Calculated properties

Crystal; Symmetry; Case; Method; Result
triclinic CdBeGeS3O; P1, No. 1; +2% (010) biaxial strain, out-of-plane dimension fixed; DD-RSH-CAM; calculated band-gap energy 3.40 eV
trigonal Lu2S2Te; P-3m1, No. 164; -; PET-OMat-S (machine-learned potential); ΔE_f -1.77 eV/atom